Task: estimate the r2SCAN result for Sc2TiN3 in I4/mmm.
Answer: ΔH$_f$ -2.10 eV/atom